First-principles data

| Compound | Space group | Method | Result |
|---|---|---|---|
| monoclinic Sc6Pt2S | P21/c | DFT (r2SCAN) | ħω_p 1.70 eV; rms Fermi velocity ⟨v_F²⟩^(1/2) 1.69 ×10⁵ m/s; ρλ 31.8 ×10⁻¹⁶ Ω m²; minimum plasma energy ħω_p 1.38 eV; highest plasma frequency ω_p in any direction 1.95 eV; ρ_0λ along the best axis 26.2 ×10⁻¹⁶ Ω m² |
| cubic Rb2PaAt6 | Fm-3m | r²SCAN+rVV10 | V/N 49.0 Å^3/atom |